Calculated properties

formula; theory; remark; result
single Mo adatom on Sn-substituted Al(111) (Sn in 1/4 of the top layer); transition-state theory on RPBE; "not checked against measurements; the adatom is metastable, as it's lower once it enters or rearranges the surface; the adatom is partly embedded, or the surface buckles under it; the added element's arrangement is assumed; the prefactor is assumed, and may be tenfold off"; "Γex per path for adatom exchange with a surface atom at 25 °C 150000 s⁻¹; Γex per path for adatom exchange with a surface atom at 100 °C 6.5e+06 s⁻¹; Γex per path for adatom exchange with a surface atom at 250 °C 5e+08 s⁻¹; Γex per path for adatom exchange with a surface atom at 400 °C 6e+09 s⁻¹"
Ni/Cu(110) (single adatom, 3% biaxial compression); transition-state theory on r2SCAN+rVV10; "not checked against measurements; the prefactor is assumed, and may be tenfold off"; "Γex per path for adatom exchange with a surface atom at 25 °C 2.6e+09 s⁻¹; Γex per path for adatom exchange with a surface atom at 100 °C 1.2e+10 s⁻¹; Γex per path for adatom exchange with a surface atom at 250 °C 7e+10 s⁻¹; Γex per path for adatom exchange with a surface atom at 400 °C 1.9e+11 s⁻¹"
one adsorbed Pb atom on an Rh(110) substrate; transition-state theory on RPBE with PBEsol's prefactor; "the same calculation in r2SCAN+rVV10 missed its lab check on barriers; the prefactor is assumed, and may be tenfold off"; "Γex per path for adatom exchange with a surface atom at 25 °C 0.00063 s⁻¹; Γex per path for adatom exchange with a surface atom at 100 °C 0.73 s⁻¹; Γex per path for adatom exchange with a surface atom at 250 °C 2300 s⁻¹; Γex per path for adatom exchange with a surface atom at 400 °C 200000 s⁻¹"
one adsorbed Ni atom on an Au(100) substrate; transition-state theory on RPBE with r2SCAN+rVV10's prefactor; "the same calculation in r2SCAN+rVV10 missed its lab check on barriers; the prefactor is assumed, and may be tenfold off"; "Γex per path for adatom exchange with a surface atom at 25 °C 4.2e+10 s⁻¹; Γex per path for adatom exchange with a surface atom at 100 °C 1.1e+11 s⁻¹"